Computed values

AlCrRhO$_6$ (#102) by r2SCAN meta-GGA -> nearest neighbours (Cr–O) 1.87 Å, nearest neighbours (Al–O) 1.88 Å, nearest neighbours (Rh–O) 1.94 Å
RbK2Mn2F7 (I4/mmm) by r²SCAN+U -> nearest neighbours (Mn–F) 2.08 Å, nearest neighbours (K–F) 2.57 Å, nearest neighbours (Rb–F) 2.98 Å
α-V$_3$S by r2SCAN meta-GGA -> nearest neighbours (V–S) 2.32 Å
BaZnSi$_3$O$_8$ (#2) by r2SCAN meta-GGA -> nearest neighbours (Si–O) 1.58 Å, nearest neighbours (Zn–O) 1.90 Å, nearest neighbours (Ba–O) 2.69 Å
NpCl$_3$ (#176) by r²SCAN+rVV10 -> nearest neighbours (Np–Cl) 2.90 Å
calcite-type InBO$_3$ by r2SCAN meta-GGA -> nearest neighbours (B–O) 1.38 Å, nearest neighbours (In–O) 2.17 Å
Cu$_2$CdSiTeS$_3$ (#8) by r2SCAN meta-GGA -> nearest neighbours (Si–S) 2.16 Å, nearest neighbours (Cu–S) 2.31 Å, nearest neighbours (Si–Te) 2.49 Å, nearest neighbours (Cd–S) 2.55 Å
Zn$_2$FeSbO$_6$ (#146) by r²SCAN+U -> nearest neighbours (Sb–O) 1.97 Å, nearest neighbours (Fe–O) 1.98 Å, nearest neighbours (Zn–O) 1.99 Å
SrLaCuS$_3$ (#62) by r2SCAN meta-GGA -> nearest neighbours (Cu–S) 2.31 Å, nearest neighbours (La–S) 2.90 Å, nearest neighbours (Sr–S) 3.03 Å
SrNiSi$_2$O$_6$ (#15) by r²SCAN+U -> nearest neighbours (Si–O) 1.59 Å, nearest neighbours (Ni–O) 2.06 Å, nearest neighbours (Sr–O) 2.48 Å
PtAlO4 (I41md) by r2SCAN meta-GGA -> nearest neighbours (Al–O) 1.86 Å, nearest neighbours (Pt–O) 1.94 Å
KNa$_3$WO$_5$ (#12) by r2SCAN meta-GGA -> nearest neighbours (W–O) 1.82 Å, nearest neighbours (Na–O) 2.26 Å, nearest neighbours (K–O) 2.84 Å
perovskite SmCrO$_3$ by r²SCAN+U -> nearest neighbours (Cr–O) 1.98 Å, nearest neighbours (Sm–O) 2.31 Å
HfP$_2$Se$_6$ (#146) by r²SCAN+rVV10 -> nearest neighbours (P–Se) 2.20 Å, nearest neighbours (Hf–Se) 2.67 Å
Sr$_3$TiO$_5$ (#140) by r2SCAN meta-GGA -> nearest neighbours (Ti–O) 1.80 Å, nearest neighbours (Sr–O) 2.45 Å
Ba$_6$ZnRu$_2$O$_{12}$ (#12) by r2SCAN meta-GGA -> nearest neighbours (Ru–O) 1.90 Å, nearest neighbours (Zn–O) 2.01 Å, nearest neighbours (Ba–O) 2.65 Å